{"formula": "rhombohedral MnNi₃TeSe₃", "sg": "R3m, #160", "xc": "optB86b-vdW", "remark": "doubtful: it includes the strain energy of another functional's geometry", "ΔHf [eV atom⁻¹]": -0.28}